Q: What does PBE+D3 give for a neutral F-site vacancy in rutile MgF₂ (space group #136) (simulation box of 24 atoms)?
A: The cell spin magnetic moment is 1 μ_B and the maximum spin magnetic moment on a single atom is 0.038 μ_B.

Q: What does HSE06@PBE give for a (0 1 0) slab of monoclinic HfO₂ (7.8 Å thick film)?
A: The computed energy gap is 3.40 eV.
In the lab, bulk HfO2 (monoclinic, P21/c) shows a band gap of 5.8 eV.

Q: What does MACE-MPA-0 (machine-learned potential) give for a (0 1 0) slab of baddeleyite (ZrO₂) (10.5 Å thick film)?
A: The surface formation energy is 2.12 J m-2.
When ZrO2 (monoclinic, P21/c) is measured, the mean surface energy is 1.9 J/m² (surface enthalpy, derived from calorimetric data).

Q: What does PBEsol give for a (101̄0) slab of Cr2 Ta1 (space group #194) (12.6 Å thick film) (remark: doubtful)?
A: The E_vac − E_F is 4.38 eV.